DFT results

Task: estimate the HSE result for Hf4 S8 Sn1 Te2 (space group P3m1) (remark: doubtful: it includes the strain energy of another functional's geometry).
Answer: heat of formation -1.32 eV atom⁻¹

Task: estimate the GGA-PBEsol result for ytterbium dodecaboride (YbB12) (space group Fm-3m) (in the unit cell of PuB12).
Answer: mean nearest-neighbour (NN) spacing 1.784 Å and mean Yb-site bond distance (CN = 24) 2.757 Å

Q: What does r²SCAN+D3(BJ) give for C13H10N4Se5 (space group C2) (remark: doubtful: the cells may differ in a second way, such as a distortion that only some of them made, so their differences needn't come from the stated change)?
A: The mean first-shell distance ⟨R⟩ for the Se site is 1.898 Å.

Q: What does LDA give for Pt1 Sn1 U1 (space group P-62m)?
A: The calculated energy band gap is 0.00 eV.